Simulation summary

r²SCAN gives orthorhombic Pb<sub>3</sub>CdTe<sub>4</sub> [Pmmm, no. 47] a volumetric mass density of 7.784 g cm⁻³, an average distance from each atom to its closest neighbor of 3.160 Å, an a of 4.532 Å, a unit cell dimension b of 6.453 Å, a cell parameter along the c axis of 9.077 Å and an average nearest-neighbor distance around Te (CN = 6) of 3.215 Å.
sX-LDA predicts that rhombohedral BeZn<sub>4</sub>S<sub>3</sub>Te<sub>2</sub> [R3m, no. 160] has a calculated E<sub>g</sub>^dir of 1.104 eV.
vdW-DF2 predicts that Ag2NaLiZn2Se4 [C222] has an electron band mass of 0.13 mₑ.
r²SCAN predicts that hexagonal La<sub>3</sub>Al<sub>4</sub>Ge<sub>2</sub> [P-62m, no. 189] has a volumetric mass density of 5.352 g cm⁻³, an average distance from each atom to its closest neighbor of 2.880 Å, an a of 7.369 Å, a cell parameter along the c axis of 4.420 Å and an average distance from the La site to its 11 nearest neighbors of 3.286 Å.